| Formula | Symmetry | Case | Theory | Result |
|---|---|---|---|---|
| Ta2Be | I4/mcm, no. 140 | - | r2SCAN+rVV10 | volume 15 Å³ per atom |
| Cu2CrSe4 | P-42m, no. 111 | - | r2SCAN+rVV10 | magnetic moment 0.0 μB per atom |
| TlBi24Ga7O48 | Cm, no. 8 | - | r2SCANh | formation energy -1.4 eV per atom |
| BaGaGe | P6_3/mmc, no. 194 | (10-14) facet | DFT (r2SCAN) | adsorption energy of whole NH3 in r2SCAN -0.65 eV |
| 2H-moly disulfide | P6_3/mmc, no. 194 | - | hybrid DFT (HSE06) | calculated least direct gap 2.08 eV; calculated band gap with spin-orbit coupling 1.45 eV |
| L12 ZrPt3 | Pm-3m, no. 221 | - | DFT (r2SCAN) | bulk modulus 242 GPa |
| Ti(CO3)2 (titanium(IV) carbonate) | P2_1/c, no. 14 | - | DFT (r2SCAN) | electron effective mass 1.01 electron masses |
| ordered Hg0.125Cd0.875Te | F-43m, no. 216 | (110) facet, another cut | r2SCAN+rVV10 | surface energy 0.4 J/m² |
| Cu2InAlTe4 | I-4, no. 82 | - | DFT (r2SCAN) | volume 29 Å³ per atom |
| Hf5Al3N | P6_3/mcm, no. 193 | Ni at an interstitial site | DFT (r2SCAN) | binding energy of one added Ni atom -0.58 eV; volume that one added Ni atom takes up 10.6 Å³; change of the cell's net moment with one Ni atom added 0.00 μB |
| Gd4Mg3Rh2 | P2/m, no. 10 | - | DFT (r2SCAN) | surface energy of the lowest termination of the easiest face 0.81 J/m² |
| PbIBr2 | C2/m, no. 12 | - | G0W0 with spin-orbit coupling | calculated band gap 3.1 eV |
| TiGe53 | F-43m, no. 216 | - | DFT (r2SCAN) | calculated band gap 0.5 eV |
| HgS2O7 | P-1, no. 2 | - | DFT (r2SCAN) | density 4.11 g/cm³; energy above competing phases 6 meV/atom; cohesive energy 3.77 eV/atom |
| Zr2NiAl3 | R-3m, no. 166 | (11-23) facet | r2SCAN+rVV10 | surface energy 2.1 J/m² |
| Co4Ni15Ge | P4/mmm, no. 123 | Ne at an interstitial site | DFT (r2SCAN) | volume that one added Ne atom takes up 20.2 Å³; change of the cell's net moment with one Ne atom added -0.15 μB |